First-principles data

[r²SCAN + SOC] CaPd(BO3)2 (space group R-3), electrons: thermoelectric power (TEP) at 900 K with doping of 1e+18 per cubic centimetre = -854 μV K⁻¹, thermoelectric power (TEP) at 900 K with doping of 1e+19 per cubic centimetre = -656 μV K⁻¹, thermoelectric power (TEP) at 900 K with doping of 1e+20 per cubic centimetre = -457 μV K⁻¹, thermoelectric power (TEP) at 900 K with doping of 1e+21 per cubic centimetre = -258 μV K⁻¹
[PBEsol + SOC] YTe3 (space group Cmcm): energy of the highest-frequency phonon mode = 20 meV
[r²SCAN + SOC] Rb2AgAsS4 (space group P-1), electrons: thermoelectric power (TEP) at room temperature with doping of 1e+18 per cubic centimetre = -445 μV K⁻¹, thermoelectric power (TEP) at room temperature with doping of 1e+19 per cubic centimetre = -254 μV K⁻¹, thermoelectric power (TEP) at room temperature with doping of 1e+20 per cubic centimetre = -110 μV K⁻¹, thermoelectric power (TEP) at room temperature with doping of 1e+21 per cubic centimetre = -40 μV K⁻¹
[HSE06 + SOC] monoclinic In2Ba7Se6F8 (space group C2/m), mobile electrons: thermoelectric power (TEP) at room temperature with doping of 1e+18 per cubic centimetre = -425 μV K⁻¹, thermoelectric power (TEP) at room temperature with doping of 1e+19 per cubic centimetre = -235 μV K⁻¹, thermoelectric power (TEP) at room temperature with doping of 1e+20 per cubic centimetre = -81 μV K⁻¹
[r²SCAN + SOC] alpha-strontium metatantalate, mobile electrons: thermoelectric power (TEP) at 600 K with doping of 1e+18 per cubic centimetre = -653 μV K⁻¹, thermoelectric power (TEP) at 600 K with doping of 1e+19 per cubic centimetre = -455 μV K⁻¹, thermoelectric power (TEP) at 600 K with doping of 1e+20 per cubic centimetre = -263 μV K⁻¹, thermoelectric power (TEP) at 600 K with doping of 1e+21 per cubic centimetre = -108 μV K⁻¹
[r²SCAN+U] Ruddlesden-Popper Sr3Fe2O6 (space group I4/mmm): nearest-neighbour bond length d(Fe–O) = 1.89 angstrom, nearest-neighbour bond length d(Sr–O) = 2.46 angstrom
[r²SCAN + SOC] NaAuF4 (space group I4/mcm), holes: thermoelectric power (TEP) at 900 K with doping of 1e+18 per cubic centimetre = 870 μV K⁻¹, thermoelectric power (TEP) at 900 K with doping of 1e+19 per cubic centimetre = 672 μV K⁻¹, thermoelectric power (TEP) at 900 K with doping of 1e+20 per cubic centimetre = 473 μV K⁻¹, thermoelectric power (TEP) at 900 K with doping of 1e+21 per cubic centimetre = 274 μV K⁻¹
[DFT-r2SCAN] tetragonal K2ZnP2O7 (potassium zinc pyrophosphate) (space group P42/mnm), temperature: 300 K: lattice thermal conductivity κL = 1.4 W/mK, lattice thermal conductivity κ_pure of isotopically pure material = 1.5 W/mK, κph with boundary scattering for 100 nm grains = 1.2 W/mK, lattice thermal diffusivity = 0.73 mm²/s, heat capacity at constant volume (Cv) = 1.99 MJ/(m³ K), heat-capacity-weighted mean anharmonic linewidth relative to frequency (%) = 4.7